Simulation summary

Crystal; Symmetry; Theory; Remark; Mixing energy relative to SnTe and CaTe in the Fm-3m structure [meV per atom]
calcium tin telluride Ca3SnTe4; Pm-3m; DFT (LDA); doubtful; 19.88